## BaCrF6 (R-3m), at 4 GPa
DFT-LDA results
magnetization M: 0.2 μB/atom

## PbGe3 (R-3m)
DFT-LDA results
compression modulus: 56 GPa